First-principles data

crystal  case  theory  remark  initial-state O 1s binding-energy shift (relative to its element's mean in the defect-free film) [eV]  initial-state O 1s binding-energy shift (relative to the same atom without the defect) [eV]
amorphous InGaZnO4 of low density (5.53 g/cm³)  O atom (bonded to 2 In and 1 Ga; 2.58 Å from the defect) at interstitial H (charge -1; as a hydroxyl; nearest metals Ga at 2.3 Å, Zn at 2.6 Å, In at 2.8 Å, In at 2.8 Å and Zn at 2.9 Å)  r²SCAN  not checked against measurements; a learned potential made the glass; it may ionize in a larger cell; metals trap two of the electrons, and in HSE06 such forms are almost never as stable as charge +1; includes a lasting rearrangement of the glass; without the cell's charged background, about 0.2 eV higher per unit of positive charge; with the core hole its sign may differ  -0.65  -0.27